{"compound": "Cu2Al2SeS3", "space_group": "C2", "method": "r2SCAN", "remark": "signs depend on the cell's orientation", "linear EO (Pockels) coefficient r63 [pm/V]": 0.36, "linear EO (Pockels) coefficient r52 [pm/V]": 0.29, "linear EO (Pockels) coefficient r22 [pm/V]": 0.29, "linear EO (Pockels) coefficient r41 [pm/V]": 0.23, "linear EO (Pockels) coefficient r43 [pm/V]": 0.19, "linear EO (Pockels) coefficient r32 [pm/V]": 0.13}
{"compound": "33R-silicon carbide", "space_group": "R3m", "method": "r2SCAN", "remark": "signs depend on the cell's orientation", "linear EO (Pockels) coefficient r51 [pm/V]": 0.29, "linear EO (Pockels) coefficient r13 [pm/V]": 0.29, "linear EO (Pockels) coefficient r33 [pm/V]": -0.24, "linear EO (Pockels) coefficient r22 [pm/V]": -0.04}
{"compound": "Cu2AlBS4", "space_group": "I-4", "method": "r2SCAN", "remark": "signs depend on the cell's orientation", "linear EO (Pockels) coefficient r51 [pm/V]": 0.51, "linear EO (Pockels) coefficient r13 [pm/V]": 0.48, "linear EO (Pockels) coefficient r41 [pm/V]": -0.22, "linear EO (Pockels) coefficient r63 [pm/V]": 0.21}
{"compound": "Be2SeS", "space_group": "P-4m2", "method": "r2SCAN", "remark": "signs depend on the cell's orientation", "linear EO (Pockels) coefficient r13 [pm/V]": 0.26, "linear EO (Pockels) coefficient r51 [pm/V]": 0.26}
{"compound": "alpha-quartz-type beryllium fluoride", "method": "r2SCAN", "remark": "signs depend on the cell's orientation", "linear EO (Pockels) coefficient r11 [pm/V]": -0.08, "linear EO (Pockels) coefficient r41 [pm/V]": 0.02}
{"compound": "SnGeSi2", "space_group": "I-42d", "method": "r2SCAN", "remark": "signs depend on the cell's orientation", "linear EO (Pockels) coefficient r41 [pm/V]": -0.15}
{"compound": "Mg2SeS", "space_group": "P-4m2", "method": "r2SCAN", "remark": "signs depend on the cell's orientation", "linear EO (Pockels) coefficient r51 [pm/V]": 0.09, "linear EO (Pockels) coefficient r13 [pm/V]": 0.08}
{"compound": "AlN", "space_group": "R3m", "method": "r2SCAN", "remark": "signs depend on the cell's orientation", "linear EO (Pockels) coefficient r13 [pm/V]": 0.51, "linear EO (Pockels) coefficient r51 [pm/V]": 0.43, "linear EO (Pockels) coefficient r22 [pm/V]": -0.13}
{"compound": "MgBeS2", "space_group": "Cm", "method": "r2SCAN", "remark": "signs depend on the cell's orientation", "linear EO (Pockels) coefficient r31 [pm/V]": -0.03}
{"compound": "MgAl2O4", "space_group": "P3m1", "method": "r2SCAN", "remark": "signs depend on the cell's orientation", "linear EO (Pockels) coefficient r33 [pm/V]": 0.11, "linear EO (Pockels) coefficient r22 [pm/V]": -0.09, "linear EO (Pockels) coefficient r51 [pm/V]": -0.08, "linear EO (Pockels) coefficient r13 [pm/V]": -0.03}
{"compound": "sodium metasilicate (Na2SiO3)", "space_group": "Cmc21", "method": "r2SCAN", "remark": "signs depend on the cell's orientation", "linear EO (Pockels) coefficient r33 [pm/V]": -0.36, "linear EO (Pockels) coefficient r23 [pm/V]": 0.19}
{"compound": "SrSi6N8", "space_group": "Imm2", "method": "r2SCAN", "remark": "signs depend on the cell's orientation", "linear EO (Pockels) coefficient r51 [pm/V]": 0.13}
{"compound": "lithium niobate-type zinc metagermanate", "method": "r2SCAN", "remark": "signs depend on the cell's orientation", "linear EO (Pockels) coefficient r13 [pm/V]": -0.20}
{"compound": "Cu2SiS3", "space_group": "Cmc21", "method": "r2SCAN", "remark": "signs depend on the cell's orientation", "linear EO (Pockels) coefficient r23 [pm/V]": 0.07}
{"compound": "Be2TeSe", "space_group": "P-4m2", "method": "r2SCAN", "remark": "signs depend on the cell's orientation", "linear EO (Pockels) coefficient r51 [pm/V]": 0.36, "linear EO (Pockels) coefficient r13 [pm/V]": 0.26}
{"compound": "SrCaAl4O8", "space_group": "Imm2", "method": "r2SCAN", "remark": "signs depend on the cell's orientation", "linear EO (Pockels) coefficient r51 [pm/V]": -0.98, "linear EO (Pockels) coefficient r42 [pm/V]": -0.70, "linear EO (Pockels) coefficient r13 [pm/V]": -0.68, "linear EO (Pockels) coefficient r33 [pm/V]": -0.66, "linear EO (Pockels) coefficient r23 [pm/V]": -0.57}
{"compound": "GaSi3C3N", "space_group": "Pm", "method": "r2SCAN", "remark": "signs depend on the cell's orientation", "linear EO (Pockels) coefficient r23 [pm/V]": -0.09, "linear EO (Pockels) coefficient r42 [pm/V]": -0.05, "linear EO (Pockels) coefficient r51 [pm/V]": 0.04, "linear EO (Pockels) coefficient r13 [pm/V]": -0.03}
{"compound": "Al2AsP", "space_group": "I-42d", "method": "r2SCAN", "remark": "signs depend on the cell's orientation", "linear EO (Pockels) coefficient r41 [pm/V]": 0.89, "linear EO (Pockels) coefficient r63 [pm/V]": 0.89}
{"compound": "MgAl10O16", "space_group": "R3m", "method": "r2SCAN", "remark": "signs depend on the cell's orientation", "linear EO (Pockels) coefficient r51 [pm/V]": 0.09, "linear EO (Pockels) coefficient r33 [pm/V]": 0.08, "linear EO (Pockels) coefficient r22 [pm/V]": 0.08, "linear EO (Pockels) coefficient r13 [pm/V]": 0.06}
{"compound": "BaSi7N10", "space_group": "Pc", "method": "r2SCAN", "remark": "signs depend on the cell's orientation", "linear EO (Pockels) coefficient r53 [pm/V]": 0.19}
{"compound": "BaCa3Si10O6N12", "space_group": "P1", "method": "r2SCAN", "remark": "signs depend on the cell's orientation", "linear EO (Pockels) coefficient r62 [pm/V]": -0.15, "linear EO (Pockels) coefficient r21 [pm/V]": 0.14}
{"compound": "Nb3Sb2Te5", "space_group": "I-43m", "method": "r2SCAN", "remark": "signs depend on the cell's orientation", "linear EO (Pockels) coefficient r41 [pm/V]": 0.03}
{"compound": "beryllium sulphide (BeS)", "space_group": "R3m", "method": "r2SCAN", "remark": "signs depend on the cell's orientation", "linear EO (Pockels) coefficient r33 [pm/V]": 0.29, "linear EO (Pockels) coefficient r13 [pm/V]": -0.14}
{"compound": "Zn4OS3", "space_group": "P-43m", "method": "r2SCAN", "remark": "signs depend on the cell's orientation", "linear EO (Pockels) coefficient r41 [pm/V]": -0.07}